Simulation summary

At the DFT (r2SCAN) level, a (101)-oriented tetragonal BaYCuFeO₅ surface in P4mm, tetragonal shows an E_surf of 1.07 J m⁻².
At the r²SCAN+rVV10 level, a (110)-oriented orthorhombic aluminum titanium oxide AlTi₂O₅ surface in Cmcm, orthorhombic shows an E_surf of 1.13 J m⁻².
At the r²SCAN+rVV10 level, a (001)-oriented tetragonal copper zinc gallium telluride CuZn₂GaTe₄ surface in I4̄2m, tetragonal shows an E_surf of 0.59 J m⁻².
According to r²SCAN+rVV10, a (101̄)-oriented monoclinic CaHo₂Te₂Se₂ surface in P2/m, monoclinic has an E_surf of 0.61 J m⁻².
At the DFT (r2SCAN) level, the (10-10) surface of BiF3 in P-3c1 shows an E_surf of 0.52 J m⁻².
At the DFT (r2SCAN) level, the (010) surface of Ti3SbN in Cmcm shows an E_surf of 1.27 J m⁻².
At the DFT (r2SCAN) level, the (10-14) surface of LiCa7Zr8(BO3)16 in P1 shows an E_surf of 0.84 J m⁻².
According to r²SCAN+rVV10, a (110)-oriented chalcopyrite-type LiPN₂ surface has an E_surf of 2.27 J m⁻².
At the DFT (r2SCAN) level, the (112) facet of tetragonal Zr₅Ga₃ intermetallic in I4/mcm, tetragonal shows an E_surf of 1.85 J m⁻².
At the DFT (r2SCAN) level, the (011) surface of Pd3Cu13 in Amm2 shows an E_surf of 1.78 J m⁻².
At the DFT (r2SCAN) level, the (311) surface of LaIr2 in Fd-3m shows an E_surf of 1.73 J m⁻².
According to DFT (r2SCAN), a (112̄0)-oriented rhombohedral barium zinc oxide Ba₃ZnO₄ surface in R3̄c, rhombohedral has an E_surf of 0.75 J m⁻².
According to r²SCAN+rVV10, a (101)-oriented monoclinic indium aluminum arsenide InAl₂As₃ surface in Cc, monoclinic has an E_surf of 0.88 J m⁻².
At the r²SCAN+rVV10 level, a (010)-oriented monoclinic MnAsS₃ surface in C2/m, monoclinic (remark: may be polar) shows an E_surf of 0.47 J m⁻².
According to DFT (LDA), the (10-1) surface of Ca3Ga3N5 in P-1 has an E_surf of 1.10 J m⁻².
According to DFT (r2SCAN), the (021) facet of orthorhombic MgNiAl₄ intermetallic in Cmcm, orthorhombic (no spin) has an E_surf of 1.30 J m⁻².
According to r²SCAN+D4, a (0001)-oriented trigonal Bi₃TeS₂ surface in P3̄m1, trigonal has an E_surf of 0.12 J m⁻².
According to DFT (r2SCAN), the (111) facet of cubic SrPt₂ intermetallic in Fd3̄m, cubic has an E_surf of 1.16 J m⁻².
According to r²SCAN+rVV10, a (311)-oriented cubic Ca₄Sb₂Te surface in Fd3̄m, cubic has an E_surf of 0.63 J m⁻².
At the DFT (r2SCAN) level, a (101̄7)-oriented rhombohedral barium cobalt oxide Ba₃Co₁₀O₁₇ surface in R3̄m, rhombohedral shows an E_surf of 1.10 J m⁻².
According to DFT (r2SCAN), the (110) facet of stronalsite (Na₂SrAl₄Si₄O₁₆) has an E_surf of 1.30 J m⁻².
At the DFT (r2SCAN) level, a (210)-oriented cubic NaBaNdWO₆ surface in F4̄3m, cubic shows an E_surf of 0.95 J m⁻².
At the DFT (r2SCAN) level, a (202̄1)-oriented WC-type RuB surface shows an E_surf of 3.08 J m⁻².
At the r²SCAN+rVV10 level, a (111)-oriented triclinic Bi₂₄PtSb₇S₄₈ surface in P1, triclinic shows an E_surf of 0.30 J m⁻².